* InRhRuTi [No. 216]: DFT-PBEsol formation energy -0.57 eV per atom
* Y2SeI2 [P-3m1]: r²SCAN+rVV10, from the optical spectrum plasma energy of the free electrons 2.04 eV